Simulation summary

reaction SiH3N(CH3)2* → N(CH3)2* + SiH3* on Ru/Si-terminated CsCl-type RuSi(110) precovered with 3.1 PF3 per nm², 0.97 nm² cell / optB88-vdW//rev-vdW-DF2 (remark: the same calculation in rev-vdW-DF2 missed its lab check on clean surfaces' barriers; the surface itself rearranges; no saddle was found on the path) / activation energy along the proposed path, from the adsorbed reactant: 0.86 eV / highest energy on the proposed pathway, relative to the vapor-phase reactant: -0.62 eV / gas-referenced peak energy of the proposed pathway relative to that on the bare surface: 0.30 eV
adsorbate-free Ru(0001), band of the C-C stretch of CH bonded to two C and Ru (mixed with the bend of CH bonded to two C and two Ru; the 2nd highest in wavenumber of 4 such; one mode per cell) at the reacting site after the step RuCp2 → C10H9Ru* + H* (RuCp2 dissociates at a C-H bond of a ring), 1.0 nm² cell / DFT (PBEsol) (remark: the product may have lower forms) / avg. bond length (stretching bonds): 1.439 Å
Mn on a Co site at the Σ5 (310)[001] symmetric tilt grain boundary of CaF2-type CoSi2, substituting for Co 1.1 Å from the boundary plane, one solute atom per 0.89 nm² / DFT (r2SCAN) (remark: not checked against measurements) / bulk-to-segregation-site energy difference for the solute, substitutional in bulk CoSi2 as reference (negative = exothermic segregation): -0.61 eV
Zn_3 on clean β-Mo2N(001), unreacted with the surface / RPBE (remark: the same calculation in r2SCAN+rVV10 missed its lab check) / relative energy of the upright or heaped isomer with respect to the flat-lying isomer: 0.95 eV
bare GaAs(110), O atom (bonded to 2 O) of intact adsorbed O3, coverage 0.74 per nm² / HSE06 ΔSCF on r²SCAN+rVV10 geometries (remark: not checked against measurements; at best metastable, as a reacted form is lower; a bond of the surface opens; less sure, as electrons probably drifted into a level that the hole pulls down) / core-level shift of O 1s with respect to the O bonded to 2 O in gaseous O3: -8.96 eV
polar orthorhombic (Pca21) ZrO2 with Y on 12.5% of the cation sites and compensating vacancies on 3.12% of the O sites, (001) film at 0% biaxial strain, one quasi-random Zr28Y4O62 cell, single domain, axis 1 the long one and 3 along the polarization as counted from fluorite / DFT (r2SCAN) (remark: not checked against measurements; a more distorted form of the stress-free polar phase is lower) / piezoelectric constant e33: -0.84 C/m² / piezoelectric constant e31: -0.58 C/m² / piezoelectric constant e32: -1.18 C/m² / piezoelectric constant e15: -0.03 C/m² / piezoelectric constant e24: 0.76 C/m²
intermetallic RuAl [Pm-3m, no. 221], random substitution of aluminum by silicon, 6.1 per 100 lattice sites, or 12% of the Al sites, atoms at rest, averaged over directions / r²SCAN + Kubo-Greenwood on PBEsol geometries / residual (zero-temperature) resistivity: 2.9 μΩ-cm / specific residual resistivity of the defects ρ0/c: 0.47 μΩ cm per % of sites
pristine bixbyite-type In2O3(111), surface O atom (bonded to 3 In, and to Zr of the adsorbate; 0.2 Å below the adsorbate-free surface's top heavy atom; one of 3 alike) beside reacted ZrCl4 (split into Cl3Zr (on In and O) and Cl (on In)), coverage 0.56 per nm² / r²SCAN+rVV10 (remark: other products may be lower) / smallest bond length d(O–In): 2.23 Å / maximum O–In bond length: 2.48 Å / O–Zr bond length to the adsorbate: 2.04 Å
a-InGaZnO4 obtained at a quenching rate of 3 K ps⁻¹, O atom (bonded to 1 In, 1 Ga and 2 Zn; 3.29 Å from the defect) at an O vacancy with one H 3.7 Å away (charge -1; as H on metal; the missing O was bonded to 1 In, 1 Ga and 2 Zn; the metals nearest to the vacant site are Ga at 1.2 Å, Ga at 1.7 Å, Ga at 2.8 Å, Zn at 3.0 Å and In at 3.3 Å) / LAK on r²SCAN geometries (remark: such values missed their lab check; a learned potential made the glass; it may ionize in a larger cell; metals trap two of the electrons, and in HSE06 such forms are almost never as stable as charge +1; the sign means little, as η is near 1) / C_Q(¹⁷O): 3.04 MHz
zinc blende ZnO with Al on 12.5% of the cation sites and compensating vacancies on 6.25% of the cation sites, stress-free, one quasi-random Zn39Al6O48 cell / HSE06 on r²SCAN+rVV10 geometries (remark: not checked against measurements) / valence band edge relative to the wurtzite VBM, with levels aligned at the anions: 0.08 eV / CBO with respect to the wurtzite phase (anion-aligned, positive if higher than in wurtzite): -0.15 eV
rs-SrO (16-f.u. supercell, 4 Sr replaced with Be), one quasi-random cell, stress-free / DFT (PBEsol) (remark: not checked against measurements) / energy with respect to 0.75 rock-salt SrO + 0.25 wurtzite BeO: 262.7 meV per formula unit
cubic Y2O3 [Ia-3, no. 206], Ge incorporated on the Y sublattice adjacent to Si incorporated on the Y sublattice, charge +2, C1 symmetry, atom: the defect's Si, with 4 O as neighbours / DFT (r2SCAN) / Einstein wavenumber ν̃_E in the stiffest direction with the remaining atoms held fixed: 597 cm-1 / middle principal Einstein frequency of the atom with the rest of the lattice held fixed: 593 cm-1 / lowest principal Einstein frequency of the atom with the rest of the lattice held fixed: 555 cm-1